Computed values

PET-OMat-S (machine-learned potential) predicts that the (1 1 0) face of Ti2V2Mn in #139 (film thickness 4.3 Å) has a surface energy σ of 2.10 J/m2. SG4 gives the (1 0 1) face of Rh2NiGa3 in #123 (film thickness 11.3 Å) (remark: doubtful: it includes the strain energy of another functional's geometry) a surface energy σ of 2.12 J/m2.